{"compound": "reaction Ti(N(CH3)2)2Cl2* + Si* → Ti(N(CH3)2)2Cl* + SiCl* on Si/Ti-terminated C54-TiSi2(131) (axes a < b < c)", "method": "harmonic transition-state theory on rev-vdW-DF2", "remark": "this method missed its lab check on barriers; the saddle has no imaginary mode on a rigid slab; the barrier may be too low, as DFT didn't follow the whole path", "log10 of the forward rate constant in s⁻¹ (200 °C, per site at unit coverages)": 0.6, "log10 of the forward rate constant in s⁻¹ (300 °C, per site at unit coverages)": 3.0, "log10 of the forward rate constant in s⁻¹ (400 °C, per site at unit coverages)": 4.7, "log10 of the backward rate constant in s⁻¹ (300 °C, per site at unit coverages)": 2.6}
{"compound": "ordered Hf0.5Zr0.5O2", "space_group": "Pc, monoclinic", "system": "Si incorporated on the Hf sublattice, μ_tot(q = +1) = 1 μB, μ_tot(q = 0) = 0 μB", "method": "r2SCAN + one-dimensional multiphonon theory with HSE06 coupling", "remark": "it has rearranged away from the named sites; the host also self-traps holes; from an extrapolated curve; such values missed their lab check badly, and real capture can be far faster", "direct multiphonon capture cross-section at 300 K (hole capture at charge 0) [cm²]": 1.3e-16}
{"compound": "clean (100) surface of TiN", "system": "one impact of a neutral 5 eV H atom, incident along the normal, aimed at a point 0.1 Å from the highest Ti atom, on a line that passes 0.10 Å from Ti 0.2 Å below the top and 0.10 Å from N 2.2 Å below the top, slab at 0 K", "method": "r2SCAN molecular dynamics", "remark": "not checked against measurements; the error in the total energy is over a tenth of the energy lost; one trajectory, not a mean; leaves out the loss to the electrons, which may be larger", "kinetic energy of the reflected H [eV]": 4.67, "share of its energy that the reflected H keeps [%]": 93.5}
{"compound": "MoP (molybdenum phosphide)", "space_group": "P-6m2, hexagonal", "system": "migration of the C interstitial", "method": "DFT (r2SCAN)", "remark": "not checked against measurements", "migration barrier for diffusion within the (001) plane (without zero-point energy) [eV]": 1.07, "migration barrier for diffusion within the (001) plane (with zero-point energy) [eV]": 1.07}
{"compound": "HfF4 (-111)", "system": "reaction HfH3* + F* → Hf vacancy + HfH3F(g) at a top Hf atom (originally bonded to 6 F), lateral cell area of 1.78 nm²", "method": "RPBE//r2SCAN+rVV10", "remark": "not checked against measurements", "desorption energy of the etch product [eV]": 2.26}
{"compound": "SiO2/Si(110) stack", "system": "O atom (bonded to 1 Si at 1.61 Å and 1 As at 1.77 Å with an angle of 150°; bonded to the added As; 1.9 Å into the amorphous SiO2 from the interface) at a Si dangling bond (backed by two O and one Si) with As in place of the Si (charge 0; 1.5 Å into the amorphous SiO2 from the interface) in a stack", "method": "r2SCAN ΔSCF on HSE06 geometries", "remark": "atoms' shifts narrowly missed their lab check; one small model of the interface", "core-level O 1s binding-energy shift (relative to the same atom without the defect) [eV]": -0.57}
{"compound": "the first transition state in the aqueous cleavage of the Si-N bond of Si(NH2)(OH)2-NH2 (a cluster model of silicon nitride) by HF with H3PO4", "system": "3 further explicit waters, etchant at 1 mol/L, its parts already together, associative path; at this point: Si-O forms", "method": "ωB97M-V/SMD//B3LYP-D4", "Si-N Wiberg bond order (bond to the leaving group)": 0.56, "intrinsic atomic orbital charge on the central Si [e]": 1.88, "intrinsic atomic orbital charge on the leaving N [e]": -0.79, "Si-O Wiberg bond order (forming bond)": 0.11}
{"compound": "BN (boron nitride)", "space_group": "F-43m, cubic", "system": "Pt incorporated on the B sublattice", "method": "DD-RSH-CAM", "lowest stable charge [e]": -3}
{"compound": "HfSiO4 (hafnium orthosilicate)", "space_group": "I41/amd, tetragonal", "system": "H–La complex (H(i)–La(Hf)), ground-state configuration in each charge state", "method": "hybrid DFT (HSE06)", "remark": "the supercell may bias an open shell's anisotropy; not checked against measurements", "slope of the formation energy with tensile biaxial strain in the (001) plane (charge +2, Fermi level at the valence band top) [meV/%]": -287, "slope of the formation energy with tensile strain under uniaxial stress along [100] (charge +2, Fermi level at the valence band top, minimum over orientations) [meV/%]": -155, "slope of the formation energy with tensile strain under uniaxial stress along [100] (charge +2, Fermi level at the valence band top, maximum over orientations) [meV/%]": -118}
{"compound": "amorphous ternary oxide containing gallium and zinc in a mole ratio of 1 to 5", "system": "Ga atom (neighbours O at 1.81, 1.82 and 1.85 Å; H at 1.64 Å; nearest metal Zn at 2.90 Å; 1.64 Å from the defect) at an O vacancy holding two H (charge 0; as two H on metals; the missing O was bonded to 1 Ga and 3 Zn; nearest metals Ga at 1.6 Å, Zn at 2.1 Å, Zn at 2.2 Å, Zn at 3.0 Å and Zn at 3.5 Å)", "method": "HSE06 on r2SCAN geometries", "remark": "such values missed their lab check; a learned potential made the glass; includes a lasting rearrangement of the glass", "quadrupole coupling C_Q of ⁷¹Ga [MHz]": -9.6, "field-gradient asymmetry η": 0.79}
{"compound": "reaction Al(C2H5)(EtCp)* → Al(C2H5)* + (EtCp)* on Al-terminated Ni2Al3(10-11)", "method": "harmonic transition-state theory on RPBE//rev-vdW-DF2", "remark": "the saddle has no imaginary mode on a rigid slab; the barrier may be too low, as DFT didn't follow the whole path", "log10 of the backward rate constant in s⁻¹ (300 °C, per site at unit coverages)": 6.5}
{"compound": "Mo (molybdenum)", "space_group": "Im-3m, cubic", "system": "ordered S-for-Mo substitution (1 per 16 Mo sites), Mo15S (P4mm), uncharged cell, stretched in the [100] direction with all other strains free to relax", "method": "DFT (r2SCAN)", "remark": "the cell distorts with no load, and only one orientation of that was followed", "volume change (at 15% tensile strain) [%]": 7.1, "volume change (at 17.5% tensile strain) [%]": 8.0, "volume change (at 20% tensile strain) [%]": 8.6}
{"compound": "gaseous IrF2Cl2", "system": "name: dichlorodifluoroiridium", "method": "binary-encounter-Bethe (BEB) theory on G0W0 levels//ωB97X-D3(BJ)", "remark": "not checked against measurements", "electron-impact ionization rate coefficient (Maxwellian electrons, kT = 2 eV) [m³/s]": 1.6e-16, "electron-impact ionization rate coefficient (Maxwellian electrons, kT = 3 eV) [m³/s]": 1.8e-15, "electron-impact ionization rate coefficient (Maxwellian electrons, kT = 5 eV) [m³/s]": 1.4e-14, "electron-impact ionization rate coefficient (Maxwellian electrons, kT = 10 eV) [m³/s]": 8.5e-14}
{"compound": "monoclinic HfO2", "space_group": "P21/c", "system": "Sr on Hf's site next to a vacancy of O, on the O site with 3 Hf neighbours at a mean 2.08 Å, net spin 1 μB at charge -1 and 0 μB at charge -2", "method": "hybrid DFT (HSE06)", "transition level above valence band (-1/-2) [eV]": 4.95, "transition level below conduction band (-1/-2) [eV]": 0.77}
{"compound": "In2O3 in the amorphous state", "system": "O atom (bonded to 3 In; 3.15 Å from the defect) at interstitial H (charge -1; as H on metal; nearest metals In at 1.9 Å, In at 2.8 Å, In at 2.8 Å, In at 3.1 Å and In at 3.5 Å)", "method": "DFT (r2SCAN)", "remark": "not checked against measurements; a learned potential made the glass; usually not the lowest form at this charge; without the cell's charged background, about 0.2 eV higher per unit of positive charge; with the core hole its sign may differ", "initial-state O 1s binding-energy shift (relative to its element's mean in the defect-free film) [eV]": -0.49, "initial-state O 1s binding-energy shift (relative to the same atom without the defect) [eV]": -0.12}
{"compound": "amorphous ternary oxide containing gallium and zinc in a mole ratio of 2 to 1", "system": "O atom (bonded to 2 Ga and 2 Zn; 3.64 Å from the defect) at interstitial H (charge -1; as a hydroxyl; nearest metals Zn at 2.4 Å, Ga at 2.4 Å, Ga at 2.4 Å, Zn at 2.5 Å and Ga at 2.6 Å)", "method": "HSE06 on r2SCAN geometries", "remark": "such values missed their lab check; a learned potential made the glass; metals trap two of the electrons; includes a lasting rearrangement of the glass", "quadrupole coupling C_Q of ¹⁷O [MHz]": 3.58}
{"compound": "wurtzite gallium(III) nitride", "space_group": "P63mc, hexagonal", "system": "Be–P complex (Be(i)–P(N)), charge +1, spin 1/2, about Cs symmetry, nucleus: Ga with 3 N at 1.92 Å and 1 P at 2.24 Å, 4.3 Å from the atom with the most spin", "method": "hybrid DFT (HSE06)", "remark": "this charge is never the stable one; the isotropic part lacks core polarization", "isotropic ⁶⁹Ga hyperfine coupling a [MHz]": 177, "axial ⁶⁹Ga hyperfine coupling b (A∥ = a + 2b) [MHz]": 7.97}
{"compound": "monoclinic gallium(III) oxide", "system": "O–Si complex (O(i)–Si(Ga)), charge +1, at a 4-fold site of Ga and a 3-fold site of O, Cs symmetry, local vibrational mode: the 4th highest of 5, shared by the defect's Si and O", "method": "DFT (r2SCAN)", "share of the mode's kinetic energy (on the defect's Si)": 0.33, "share of the mode's kinetic energy (on an O 1.64 Å from the defect's Si)": 0.29, "share of the mode's kinetic energy (on the defect's O)": 0.24, "share of the mode's kinetic energy (on an O 1.63 Å from the defect's Si, the higher in share of 2 such)": 0.04, "share of the mode's kinetic energy (on an O 1.63 Å from the defect's Si, the lower in share of 2 such)": 0.03}
{"compound": "decomposition of SiH2Cl2* to SiHCl2* + H* over silicon-terminated NbSi2(10-12) with preadsorbed fluorine (16.3 atoms/nm²)", "system": "simulation cell of 1.53 nm² in the surface plane", "method": "RPBE//rev-vdW-DF2", "remark": "the surface itself rearranges; the layer rearranges into a lower form than its reference; it may split as it lands; the layer has a lower arrangement that the search missed; counts from the reactant's rearranged layer; may include a further rebuilding of the surface; no saddle, and the path may rise further; the reactant is unbound in this method, so this means little; the top lies below the separated reactants or products", "energy of the proposed path's top above the adsorbed reactant [eV]": 1.22}
{"compound": "the aqueous cleavage of the Si-H bond of SiH-H on an edge of a ten-atom cage cut from silicon and capped with H, as on a (100) face (a cluster model of silicon) by water (helped by NH3)", "system": "3 further explicit waters, etchant at 1 mol/L, associative path", "method": "B3LYP-D4/C-PCM", "remark": "this method missed its lab check", "Gibbs energy rise at 25 °C (between the two points that set ωB97M-V's barrier) [kJ/mol]": 105.0}
{"compound": "rock salt-type Al0.75Sc0.25N:Mg,Zr (2.08% Mg, 2.08% Zr, relative to all cations)", "system": "fully relaxed, single Al34Sc12ZrMgN48 SQS", "method": "r2SCAN+rVV10", "remark": "not checked against measurements", "lattice constant a [Å]": 4.191}
{"compound": "Ru (ruthenium metal)", "space_group": "Fm-3m, cubic", "system": "tensile axis [111], superimposed isotropic tension held at 2 GPa, remaining stresses relaxed, with the hydrostatically expanded crystal as the stress and strain reference", "method": "RPBE", "remark": "not checked against measurements; in r2SCAN an instability sets in before the peak", "ideal tensile strength (first peak of the true stress) [GPa]": 44.3, "engineering tensile strain at the peak stress [%]": 17.5}
{"compound": "wurtzite aluminum nitride", "space_group": "P63mc, hexagonal", "system": "Ni incorporated on the Al sublattice, spin-1/2 defect with q = -2, phonon-electron scattering omitted, mean over crystal directions", "method": "PBEsol (partly with r2SCAN force constants) + T-matrix and Boltzmann transport", "remark": "the same calculation in r2SCAN missed its lab check on dopants that give free carriers; the defect's scattering is probably a little low; leaves out scattering by the defect's spin or reorientation; sensitive to a small gap between the defect's levels", "lattice thermal conductivity at 300 K (1e17 defects/cm³) [W/(m K)]": 311, "lattice thermal conductivity at 300 K (1e18 defects/cm³) [W/(m K)]": 299, "lattice thermal conductivity at 300 K (1e19 defects/cm³) [W/(m K)]": 241, "lattice thermal conductivity at 300 K (1e20 defects/cm³) [W/(m K)]": 114, "lattice thermal conductivity at 300 K (1e21 defects/cm³) [W/(m K)]": 37.0}
{"compound": "ordered Mg0.25Zn0.75Se", "space_group": "P-43m, cubic", "system": "Ca incorporated on the Zn sublattice, chemically ordered alloy", "method": "r2SCAN with HSE06 band edges", "only stable charge [e]": 0.00}
{"compound": "TiO2 (titania)", "space_group": "P42/mnm, tetragonal", "system": "cleavage along the (101) plane, rutile structure, cleaved between atomic layers 0.97 Å apart, both surfaces O-terminated", "method": "DFT (r2SCAN)", "traction (at a rigid opening of 1.05 Å) [GPa]": 18.4, "traction (at a rigid opening of 1.4 Å) [GPa]": 10.8, "traction (at a rigid opening of 1.9 Å) [GPa]": 4.93, "traction (at a rigid opening of 2.6 Å) [GPa]": 1.63, "traction (at a rigid opening of 3.6 Å) [GPa]": 0.28}
{"compound": "α-cristobalite SiO2(101) with 4.9 single silanols per nm²", "system": "reaction Zn-O-H* + InMe3 → Zn-O-InMe2* + CH4 (next cycle's ligand exchange; following O-H* + ZnMe2 → O-ZnMe* + CH4 and then O-ZnMe* + H2O → O-Zn(OH)* + CH4; the grafted Zn is bonded to one O and one OH of the surface), 1.63 nm² cell", "method": "HSE06-D3(BJ)//r2SCAN+rVV10", "remark": "not checked against measurements", "adsorption energy before reaction (negative if bound) [eV]": -1.09}
{"compound": "lanthanum-doped ZrO2 in the polar Pca2_1 phase, La on 6.25% of cation sites with compensating V_O on 1.56% of O sites", "system": "(111) thin film, in-plane biaxial strain -3%, one Zr30La2O63 quasirandom supercell, homogeneous ferroelectric switching along the Pbcm path in which O²⁻ penetrates the cation planes", "method": "r2SCAN+rVV10", "remark": "this method missed its lab check; real films switch at far lower fields", "intrinsic coercive field from the path's steepest slope (forward) [MV/cm]": 11.6, "intrinsic coercive field from the path's steepest slope (backward) [MV/cm]": 11.6}
{"compound": "Ni (nickel)", "space_group": "Fm-3m, cubic", "system": "Br bound to a monovacancy, ferromagnetic state, Br–Ni coordination number 12, including the cost of creating the vacancy, Br from gaseous Br2", "method": "PBEsol on rescaled RPBE geometries", "remark": "not checked against measurements", "solution energy (without zero-point energy) [eV]": 2.14, "solution energy (with zero-point energy from RPBE) [eV]": 2.15}
{"compound": "ZrC (zirconium monocarbide)", "space_group": "Fm-3m, cubic", "system": "Si dissolved, element-rich limits at μ_i = μ_i(pure element) or where a vacancy formation energy reaches zero, other compounds neglected", "method": "PBEsol on r2SCAN geometries", "remark": "the same calculation in r2SCAN missed its lab check; this route is in doubt", "equilibrium activation energy of diffusion by Zr vacancies, from its most stable site (Zr-rich) [eV]": 12.45, "equilibrium activation energy of diffusion by Zr vacancies, from its most stable site (C-rich) [eV]": 9.55}
{"compound": "AlSb (F-43m) with Zn on 6.25% of the Al sites (1.1×10²¹ cm⁻³)", "system": "periodic array of neutral dopants, at the undoped r2SCAN+rVV10 lattice, no spin-orbit coupling", "method": "DFT (r2SCAN)", "remark": "not checked against measurements", "Fermi level below the valence band edge [eV]": 0.256, "Fermi level below the conduction band edge [eV]": 1.679}
{"compound": "amorphous In-Ga oxide (In:Ga = 1:1)", "system": "O atom (neighbours Ga at 1.83 Å (which has 4 O), Ga at 1.86 Å (5 O), Ga at 2.05 Å (5 O); H at 2.28 Å; 2.28 Å from the defect) at interstitial H (charge -1; as H on metal; nearest metals Ga at 1.5 Å, Ga at 1.7 Å, Ga at 2.9 Å, In at 3.0 Å and In at 3.3 Å)", "method": "HSE06 ΔSCF on r2SCAN geometries", "remark": "not checked against measurements; a learned potential made the glass; usually not the lowest form at this charge; without the cell's charged background, about 0.2 eV higher per unit of positive charge", "core-level O 1s binding-energy shift (relative to its element's mean in the defect-free film) [eV]": 0.02}
{"compound": "transition state for aqueous cleavage of the Ta-O bond in the TaO(OH)2-OTaO(OH)2 cluster model of Ta2O5 by OH⁻", "system": "4 further explicit waters, etchant at 1 mol/L, hydrolysis; at this point: Ta-O breaks", "method": "ωB97M-V/SMD//B3LYP-D4", "Ta-O Wiberg bond order (bond to the leaving group)": 0.07, "intrinsic atomic orbital charge on the central Ta [e]": 1.92, "intrinsic atomic orbital charge on the leaving O [e]": -0.84}